3C-SiC, Zn substituting for Si by r2SCAN (remark: the spin is unsure; this charge state isn't settled) → Zn local moment for q = 0 (PAW sphere) 0.16 μB
amorphous SiO2 surface with OH at an areal density of 4.1 nm⁻², C atom (in a molecule with no bond to the surface; bonded to 2 H and 2 C; one of 2 alike) of intact adsorbed BuPO3H2, coverage 0.69 per nm² by PBEsol ΔSCF on r2SCAN+rVV10 geometries (remark: not checked against measurements; one small patch, and a learned potential made the glass; the surface is metastable, as it has a lower form) → core-level C 1s binding-energy shift (relative to C bonded to 2 H and 2 C in gaseous BuPO3H2, 1.52 and 1.52 Å from its heavy neighbours) -0.78 eV
an adlayer of atomic N on W(110), 1.14 nm² cell by RPBE//rev-vdW-DF2 (remark: the surface itself rearranges) → average formation energy per adsorbate at a coverage of 14.9 nm⁻², relative to gas-phase N2 -0.72 eV, average formation energy per adsorbate at a coverage of 15.8 nm⁻², relative to gas-phase N2 -0.60 eV
O vacancy in a stack of orthorhombic Hf0.5Zr0.5O2 between W(001) electrodes with 6.0 more O per nm², 8.9 Å from the electrode's outer plane at interface 2, in the orthorhombic Hf0.5Zr0.5O2, at a site bonded to 2 Hf + 1 Zr, 7.5×10¹³ per cm² by r2SCAN (remark: one site in one model; the charge is unsure) → charge state at the electrode Fermi level 2 e
borazine adsorbed on hydroxylated α-Al2O3(0001), with 15.3 bridging OH per nm², coverage 0.73 per nm², intact by ωB97M-V//r2SCAN+rVV10 (remark: not checked against measurements) → adsorption energy E_ads (negative = exothermic) -0.56 eV
electron-attachment-induced fragmentation of vapor-phase SOCl into SCl⁻ and neutral O by ωB97M-V//ωB97X-D3(BJ) (remark: not checked against measurements) → E_th (thermochemical, 0 K) 2.29 eV
wurtzite AlN with In on 8.33% of the cation sites, with the dopants filling whole columns along c, stress-free, Al44In4N48 cell by r2SCAN (remark: the same calculation in r2SCAN+rVV10 missed its lab check) → ε∞ (E ⊥ c) 4.37, electronic dielectric constant along [0001] 4.57
a-In-Zn-O (cation ratio In:Zn = 5:1), O atom (bonded to 3 In and 1 Zn; 4.00 Å from the defect) at an O vacancy holding two H (charge +2; as one H on metal and a hydroxyl; the missing O was bonded to 3 In; nearest metals In at 2.1 Å, In at 2.1 Å, In at 2.3 Å, In at 3.4 Å and In at 3.6 Å) by HSE06 on r2SCAN geometries (remark: such values missed their lab check; a learned potential made the glass; includes a lasting rearrangement of the glass) → ¹⁷O quadrupolar coupling constant C_Q -2.11 MHz
dissociation of adsorbed cyclo[CH(SiI3)CHCHCHCH] into adsorbed Cp and SiI3 on the Si-terminated TiSi(210) surface (lattice parameters b < c < a) by RPBE//rev-vdW-DF2 (remark: close to its periodic image, so may depend on the cell's size) → barrier height from the adsorbed reactant to the transition state 1.00 eV, E_TS relative to the gas-phase reactant 0.67 eV
unsupported (-111) nanosheet comprising 5 cationic layers of m-Hf0.5Zr0.5O2 (P21/c), Hf and Zr in alternate planes, with 4 × (O replaced by 2 F) on each face per 44 Å² cell by r2SCAN on r2SCAN+rVV10 geometries (remark: not checked against measurements) → E_surf (mean of both faces, relative to the crystal and free HF and H2O at 0 K) -1.18 J/m^2, total energy referenced to the monoclinic (P21/c) bulk crystal and isolated HF and H2O at T = 0 K -323.4 meV per cation, formation energy of the F-substituted slab from the clean slab and HF with loss of H2O, per O replaced by 2 F (negative if favourable) -1.629 eV, absolute value of the vacuum-level discontinuity across the film 0.05 eV
Σ35 (513)[11-2] symmetric tilt grain boundary in rock-salt MgO by PBEsol (remark: not checked against measurements) → separation energy 2.11 J/m^2
gas-phase reaction SiF3(OEt) → SiHF3 + MeCHO by ωB97M(2)//PBE0-D3(BJ) (remark: not checked against measurements) → molar enthalpy of reaction, Δ_rH_m, at 298 K 174.0 kJ mol⁻¹
a-Si3N4 with an areal density of 4.3 per nm² for NH2 and 4.3 per nm² for NH, reaction N-H* + Ru(EtCp)2 → N-Ru(EtCp)* + EtCpH (Ru(EtCp)2 = bis(ethylcyclopentadienyl)ruthenium) at a full inhibitor layer of butyltrihydroxysilane (bound by Si(nBu)(OH)3 + NH2* → SiC4H11O3* + NH3; 3.4 per nm²), less one molecule per cell,, 1.16 nm² cell, gas at 10 Pa by transition-state theory on ωB97M-V//r2SCAN+rVV10 (remark: not checked against measurements; an unconfirmed saddle; its edge-sharing tetrahedra may be unusually reactive; one patch of a glass that a learned potential made; the reference layer relaxed to a lower form; the separated products may be too high; the slab has a lower form; with estimated vibrations) → log10 of the net rate per site in s⁻¹ at 150 °C, ignoring competing reactions -32.0, log10 of the net rate per site in s⁻¹ at 250 °C, ignoring competing reactions -25.0, log10 of the net rate per site in s⁻¹ at 350 °C, ignoring competing reactions -21.2
H_i in a-In2O3, 180-atom sample no. 7, Fermi level at the conduction band minimum, against ½H2 by r2SCAN (remark: a learned potential made the glass; not checked against measurements; corrected for the glass's own relaxation) → min. E_f over sites (charge state +1) -1.88 eV
SiFCH3* → SiCH3* + F* step on the Si-terminated IrSi(011) slab (axes b < a < c) by harmonic transition-state theory on rev-vdW-DF2 (remark: this method missed its lab check on barriers) → 200 °C forward rate constant, log10(k/s⁻¹) 7.6, 300 °C forward rate constant, log10(k/s⁻¹) 8.5, 400 °C forward rate constant, log10(k/s⁻¹) 9.1, log10 of the reverse rate coefficient in s⁻¹ per surface site at 300 °C, for unit coverages of the reacting species 8.3
cubic diamond (C), interstitial N, charge -1, no free-carrier scattering, 1e20 defects/cm³ by r2SCAN + T-matrix and Boltzmann transport (remark: this method missed its lab check on dopants that give free carriers) → average phonon-defect scattering rate at 4 THz due to force-constant changes only 0.094 ns⁻¹, average phonon-defect scattering rate at 6 THz due to force-constant changes only 0.54 ns⁻¹, average phonon-defect scattering rate at 8 THz due to force-constant changes only 2.2 ns⁻¹, average phonon-defect scattering rate at 12 THz due to force-constant changes only 19 ns⁻¹, average phonon-defect scattering rate at 16 THz due to force-constant changes only 73 ns⁻¹, average phonon-defect scattering rate at 24 THz due to force-constant changes only 84 ns⁻¹